Computed values

melilite-type Ba2CuGe2O7 was studied in hybrid DFT (HSE06), where its high-frequency dielectric constant equals 3.10, its refractive index n equals 1.76, its refractive index anisotropy (Δn) equals 0.045, its reflectance in the transparent region below the gap equals 0.076 and its high-frequency polarizability α∞ equals 19.3 Å³ per formula unit. Within r2SCAN + spin-orbit coupling, free carriers (electrons) in S2 Se1 Y2 (space group Immm) is found to have a Seebeck coefficient at 600 K and a carrier concentration of 1e+18 cm⁻³ of -531 μV/K, a Seebeck coefficient at 600 K and a carrier concentration of 1e+19 cm⁻³ of -336 μV/K, a Seebeck coefficient at 600 K and a carrier concentration of 1e+20 cm⁻³ of -162 μV/K and a Seebeck coefficient at 600 K and a carrier concentration of 1e+21 cm⁻³ of -78 μV/K. Within DFT (r2SCAN), O4 Sr1 Tm2 (space group Pnma) is found to have a static dielectric constant κ of 16.8. Se1 Si2 (space group Cmcm) was studied in r2SCAN+rVV10, where its average on-site IFC (Si) equals 229 N/m and its average on-site IFC (Se) equals 130 N/m. Within DFT (r2SCAN), SnGe3O8 (space group Immm) is found to have a minimum germanium–oxygen bond distance d_min of 1.87 angstrom and a minimum tin–oxygen bond distance d_min of 2.02 angstrom. Sn1 Yb2 (space group P63/mmc) was studied in DFT (r2SCAN), where its vibrational contribution to the free energy at 50 K equals 13 meV per atom, its vibrational contribution to the free energy at 100 K equals 4 meV per atom, its vibrational contribution to the free energy at 200 K equals -30 meV per atom, its vibrational contribution to the free energy at 298 K equals -77 meV per atom, its vibrational contribution to the free energy at 600 K equals -264 meV per atom and its vibrational contribution to the free energy at 1000 K equals -572 meV per atom. Free carriers (electrons) in P2 Sr1 Zn2 (space group P-3m1) was studied in r2SCAN + spin-orbit coupling (remark: The undoped crystal's own electrons and holes change the coefficient by 10 μV/K or more up to 10¹⁸ per cm³ at 900 K, and the second set's often at heavier doping and lower temperature too. Those values hang on the gap, and on giving electrons and holes the same relaxation time. r2SCAN usually makes a gap too narrow. HSE06 gives these bands a gap of 1.45 eV), where its Seebeck coefficient at 600 K and a carrier concentration of 1e+18 cm⁻³ equals -626 μV/K, its Seebeck coefficient at 600 K and a carrier concentration of 1e+19 cm⁻³ equals -429 μV/K, its Seebeck coefficient at 600 K and a carrier concentration of 1e+20 cm⁻³ equals -239 μV/K and its Seebeck coefficient at 600 K and a carrier concentration of 1e+21 cm⁻³ equals -87 μV/K. wurtzite MgTe was studied in r2SCAN+rVV10 and r2SCAN, where its Fröhlich α (electrons) equals 0.540, its e⁻ polaron binding energy equals 20 meV, its effective mass of the electron polaron equals 0.21 m0, its hole Fröhlich coupling constant equals 1.31, its binding energy E_pol of a hole polaron equals 48 meV and its hole effective mass including the polaron correction equals 2.0 m0.